DFT results

Ta4AuC2As (space group P-6m2), (11-20) surface, 8.1 Å film; r2SCAN+SOC; density of states N(E) averaged over approximately EF ± 0.2 eV 0.527 states/eV per atom
orthorhombic Sr4PdZn3 (space group Pmm2), Zn_i^×, 32-atom cell, from the pure elements; PBEsol; formation energy E_f 0.82 eV
monoclinic ordered PbS0.75Se0.25 (space group P2_1/m), (0 1 0) slab, 4.2 Å film; HISS+SOC (remark: doubtful: it includes the strain energy of another functional's geometry); surface energy γ 0.14 J m⁻²
Sr2Ir2GaSi (space group P4mm), neutral Ir vacancy, 24-atom cell; r2SCAN; average outward movement of the atoms coordinating the defect site -0.208 Å; largest displacement magnitude among host-lattice atoms 0.301 Å